Simulation summary

Calculations on oxygen interstitial in the subsurface region of Rh(111) (the most weakly bound atom of an adsorbed layer of 14.2 O atoms/nm² (8 per cell), with the others left on the surface, most stable site 2.15 to 4.3 Å deep) with BEEF-vdW on rescaled rev-vdW-DF2 geometries (remark: the same calculation in rev-vdW-DF2 missed its lab check on pure metals) yield a relative energy (on-surface oxygen taken as zero) of 1.72 eV. With RPBE, we obtain for BAs [#216] (in compression along [110], other stresses relaxed) a compressive true stress σ_true at 12% compressive strain of 48.5 GPa, a compressive true stress σ_true at 14% compressive strain of 57.6 GPa, a compressive true stress σ_true at 16% compressive strain of 66.6 GPa, a compressive true stress σ_true at 18% compressive strain of 71.6 GPa and a compressive true stress σ_true at 20% compressive strain of 69.7 GPa.